First-principles data

Task: estimate the PET-OMAD-S (machine-learned potential) result for GaAl3N4 (gallium aluminum nitride) (space group Cm, no. 8).
Answer: volume 10.7 Å³ per atom

Q: What does HSEsol give for La2YInN (lanthanum yttrium indium nitride) (space group P4/mmm, no. 123) (remark: doubtful: it includes the strain energy of another functional's geometry)?
A: The energy of mixing from La3InN and Y3InN in the Pm-3m structure is 30.53 meV/atom.

Q: What does HSEsol give for SrAl2H2 (strontium aluminum hydride) (space group P-3m1, no. 164)?
A: The calculated band gap is 0.00 eV.

Task: estimate the HISS result for LiInSSe (space group I212121) (+3% uniaxial strain along [100], other dimensions held).
Answer: calculated band gap 3.24 eV

Q: What does r²SCAN+D3(BJ) give for InAlTeS2 (space group Cm, no. 8) (remark: doubtful)?
A: The electron effective mass is 0.24 electron masses.

Q: What does SevenNet-l3i5 (machine-learned potential) give for CaLaNi2Si4 (space group Amm2) (+2% biaxial strain in the (100) plane)?
A: The volume is 17.9 Å³ per atom.

Task: estimate the HSE result for Hf5BN4 (space group I4/m, no. 87) (6 GPa).
Answer: volume 11.8 Å³ per atom

Task: estimate the r²SCAN+SOC result for B5N2PAs2 (space group Cm).
Answer: calculated band gap 0.84 eV

Task: estimate the GGA-PBEsol result for SrPbSn2O6 (strontium lead tin oxide) (space group R3, no. 146) ([0001] axis strained uniaxially by +1.6%).
Answer: volume 15.1 Å³ per atom

Task: estimate the GGA-PBEsol result for KSmSe2 (space group R-3m) (at 1 GPa).
Answer: volume 28.7 Å³ per atom

Task: estimate the HSE result for CaMnCr4Se8 (calcium manganese chromium selenide) (space group F-43m, no. 216) ([111] axis strained uniaxially by +1%).
Answer: lattice constant a 10.90 Å, density 4.788 g/cm³, mean distance to the nearest neighbour 2.566 Å, shortest distance from Ca to its first shell of neighbours 2.708 Å, longest distance from Ca to its first shell of neighbours 2.711 Å and mean transverse strain -0.322 %

Task: estimate the SevenNet-l3i5 (machine-learned potential) result for MgZn7S2O6 (space group P3m1, no. 156).
Answer: bulk modulus 103 GPa

Q: What does PET-OMat-S (machine-learned potential) give for HfTi2Ag3 (space group P4/mmm)?
A: The volume is 18.1 Å³ per atom.

Task: estimate the PBE0 result for CaAl2Se4 (space group I422).
Answer: calculated band gap 4.40 eV

Task: estimate the DFT-LDA result for Ti5S4 (titanium sulfide) (space group I4/m, no. 87) (remark: doubtful: it includes the strain energy of another functional's geometry).
Answer: formation energy -1.50 eV per atom

Task: estimate the PET-OMAD-S (machine-learned potential) result for ScGa2 (space group P6/mmm) (remark: without LO-TO splitting).
Answer: highest zone-center phonon 249 cm⁻¹

Task: estimate the r²SCAN result for Si2Te3S (space group C2).
Answer: mean distance from S to its 2 nearest neighbours 2.161 Å and mean distance from Te to its 2 nearest neighbours 2.524 Å

Q: What does TM give for GaAl2Sb3 (gallium aluminum antimonide) (space group Imm2, no. 44)?
A: The calculated band gap is 0.91 eV.

Task: estimate the r²SCAN result for Hf2ZrN2 (hafnium zirconium nitride) (space group R3m, no. 160).
Answer: volume 14.2 Å³ per atom

Task: estimate the HSE result for Mg2Pb2PAs3 (space group C2, no. 5).
Answer: hole mass (harmonic mean over directions) 0.135 m_e

Q: What does r²SCAN+rVV10 give for W2SeS2Te (space group Cm, no. 8) ([001] axis strained uniaxially by -0.5%)?
A: The lattice constant a is 27.20 Å, the lattice constant b is 3.290 Å, the lattice constant c is 5.636 Å, the density is 8.555 g/cm³, the mean distance to the nearest neighbour is 2.475 Å and the shortest distance from W to its first shell of neighbours is 2.384 Å.

Task: estimate the GGA-PBEsol result for intermetallic YScAu4 (space group C2/m, no. 12) (remark: without LO-TO splitting).
Answer: highest zone-center phonon 237 cm⁻¹

Q: What does GGA-PBEsol give for CaSn2Se3 (space group P-3m1)?
A: The elastic constant C33 is 82.62 GPa, the elastic constant C44 is 46.24 GPa, the Poisson's ratio (Hill average) is 0.264, the longitudinal speed of sound in a polycrystal is 4.201 km/s, the transverse speed of sound in a polycrystal is 2.379 km/s and the elastic Debye temperature is 264.3 K.

Task: estimate the WC result for intermetallic Mn2NiPt9 (space group P-3m1, no. 164) (+1.6% equibiaxial strain in (0001)).
Answer: density of states within about 0.4 eV of the Fermi level 1.112 states/eV per atom, spin polarisation near the Fermi level 0.93 % and largest spin moment on one atom 3.720 μB